We ran DFT (PBE) on InAlAsSb (space group R3m) (on the lattice of InGaAsSb) and found that its bulk elastic modulus is 49 GPa. When HfSn2Mg2O8 (space group C2/m) is calculated with MACE-MPA-0 (machine-learned potential) (remark: without LO-TO splitting), the highest Γ-point phonon frequency is 666 cm⁻¹. When MnCd2S2Se (space group P3m1) is calculated with SevenNet-l3i5 (machine-learned potential) (remark: not the ground state), the bulk elastic modulus is 53 GPa. We ran DFT-LDA on TlAlSiO4 (space group P63) and found that its hole effective mass (harmonic mean over directions) is 1.914 m0. When Fe2Co3Pd3 (space group P4mm) is calculated with EAM (force field), the Hill-averaged shear modulus G_H is 53.50 GPa, the Hill Young's modulus E_H is 146.1 GPa, the second-order elastic constant C11 is 237.7 GPa, the second-order elastic constant C12 is 141.1 GPa, the second-order elastic constant C13 is 168.8 GPa and the second-order elastic constant C33 is 195.3 GPa. We ran PET-MAD-S 1.6 (machine-learned potential) on MoHfCSi (space group R3m) (remark: without LO-TO splitting) and found that its highest Γ-point phonon frequency is 633 cm⁻¹. We ran DFT (PBEsol) on a sheet of MoSSe (remark: without LO-TO splitting) and found that its highest Γ-point phonon frequency is 442 cm⁻¹. We ran DFT (PBE) on Rb6BiAs (space group P4/mmm) (at 3 GPa) (remark: doubtful) and found that its hole effective mass (harmonic mean over directions) is 0.869 m0. When GaScCu2O4 (space group P-3m1) is calculated with MACE-MPA-0 (machine-learned potential) (remark: without LO-TO splitting), the highest Γ-point phonon frequency is 680 cm⁻¹. When GeSiO4 (space group P21/c) (uniaxial [100] strain of -0.5%) is calculated with rigid-ion Morse (force field), the total energy per atom referenced to zero strain is 0.237 meV/atom and the tension-positive uniaxial stress is -1.813 GPa. When CTi2O6 (space group C2) is calculated with DFT (PBEsol), the formation energy from the elements is -2.38 eV per atom. When InGaPBi (space group Pmm2) is calculated with revTPSS, the density of states N(E) averaged over approximately E_F ± 0.2 eV is 0.137 states/eV per atom.